According to r2SCAN molecular dynamics, the recoil ejection of AlCl2 from the surface of initially clean Al(111) with 7.3 Cl atoms added per nm² (individual trajectory after a 6.847 eV surface-normal kick toward the vacuum on AlCl2 as a whole, linked to the slab by 2 Al–Cl bonds, its Al located 2.07 Å below the uppermost atom, 0.83 nm² cell at 0 K) (remark: the fragment may still share charge with the slab where its flight was stopped) has a rise in potential energy 14.95 fs into the simulation of 0.62 eV, a rise in potential energy 29.46 fs into the simulation of 1.54 eV, a rise in potential energy 48.85 fs into the simulation of 2.45 eV, a rise in potential energy 71.98 fs into the simulation of 2.93 eV and a rise in potential energy 113.08 fs into the simulation of 2.12 eV.